Compound & Symmetry & Theory & Stiffness coefficient c11 [GPa] & Stiffness coefficient c12 [GPa] & Stiffness coefficient c13 [GPa] & Stiffness coefficient c33 [GPa] & Stiffness coefficient c44 [GPa] \\
\hline
Ga3IrTi2 & No. 194 & r2SCAN & 256 & 161 & 62.6 & 225 & 69.6 \\